First-principles data

formula & symmetry & theory & remark & mixing energy relative to TeSe2 and WSe2 in the R-3m structure [meV per atom] \\
\hline
WTe3Se8 & R-3m & r2SCAN+rVV10 & doubtful: the cell and its end members may not have kept one structure & 33.01 \\